First-principles data

Bi, thin (0001)-oriented layer, ≈8 Å thick, Bi → Sn substitution at the outermost Bi sites by DFT (PBEsol) → density of states within about 0.2 eV of the Fermi energy 0.741 states/eV per atom
SrPtGe3(100) surface (No. 107), 6.7 Å thick by DFT (r2SCAN) (remark: doubtful: it includes the strain energy of another functional's geometry) → specific surface energy 0.8 J m⁻²